{"formula": "C16H16NO2Ru", "sg": "P-1, no. 2", "xc": "r2SCAN+rVV10 shifted to the HSE06 gap", "onset of direct absorption at 1 per μm [eV]": 3.43, "calculated onset above band gap [eV]": 0.01, "onset of direct absorption at 10 per μm [eV]": 4.18, "direct absorption at 589 nm [per μm]": 0.00, "efficiency of an ideal solar cell 0.5 μm thick by direct absorption [%]": 0.8}
{"formula": "RbPb2P5O15", "sg": "Pc, no. 7", "xc": "r2SCAN shifted to the HSE06 gap", "onset of direct absorption at 1 per μm [eV]": 6.09, "calculated onset above band gap [eV]": 0.31, "onset of direct absorption at 10 per μm [eV]": 6.40, "direct absorption at 589 nm [per μm]": 0.00, "efficiency of an ideal solar cell 0.5 μm thick by direct absorption [%]": 0.0}
{"formula": "Bi3SeCl7", "sg": "P3m1", "xc": "r2SCAN+rVV10 shifted to the HSE06 gap", "onset of direct absorption at 1 per μm [eV]": 3.55, "calculated onset above band gap [eV]": 0.33, "onset of direct absorption at 10 per μm [eV]": 3.80, "direct absorption at 589 nm [per μm]": 0.00, "efficiency of an ideal solar cell 0.5 μm thick by direct absorption [%]": 0.9}
{"formula": "Er3B5O12", "sg": "Pmna, no. 53", "xc": "r2SCAN shifted to the HSE06 gap", "remark": "4f levels left out", "onset of direct absorption at 1 per μm [eV]": 7.49, "calculated onset above band gap [eV]": 0.37, "onset of direct absorption at 10 per μm [eV]": 8.02, "direct absorption at 589 nm [per μm]": 0.00, "efficiency of an ideal solar cell 0.5 μm thick by direct absorption [%]": 0.0}
{"formula": "NaGdOSe", "sg": "I-4m2, no. 119", "xc": "r2SCAN shifted to the HSE06 gap", "onset of direct absorption at 1 per μm [eV]": 2.92, "calculated onset above band gap [eV]": 0.32, "onset of direct absorption at 10 per μm [eV]": 3.93, "direct absorption at 589 nm [per μm]": 0.00, "efficiency of an ideal solar cell 0.5 μm thick by direct absorption [%]": 4.8}
{"formula": "RaNi2(AsO4)2", "sg": "R-3, no. 148", "xc": "r2SCAN+U shifted to the HSE06 gap", "onset of direct absorption at 1 per μm [eV]": 5.42, "calculated onset above band gap [eV]": 0.64, "onset of direct absorption at 10 per μm [eV]": 5.65, "direct absorption at 589 nm [per μm]": 0.00, "efficiency of an ideal solar cell 0.5 μm thick by direct absorption [%]": 0.0}
{"formula": "arsenic pentafluoride", "sg": "P63/mmc, no. 194", "xc": "r2SCAN+rVV10 shifted to the HSE06 gap", "onset of direct absorption at 1 per μm [eV]": 8.21, "calculated onset above band gap [eV]": 0.60, "onset of direct absorption at 10 per μm [eV]": 8.45, "direct absorption at 589 nm [per μm]": 0.00, "efficiency of an ideal solar cell 0.5 μm thick by direct absorption [%]": 0.0}
{"formula": "Hf7TiO16", "sg": "P-1, no. 2", "xc": "r2SCAN shifted to the HSE06 gap", "onset of direct absorption at 1 per μm [eV]": 4.65, "calculated onset above band gap [eV]": 0.08, "onset of direct absorption at 10 per μm [eV]": 5.14, "direct absorption at 589 nm [per μm]": 0.00, "efficiency of an ideal solar cell 0.5 μm thick by direct absorption [%]": 0.0}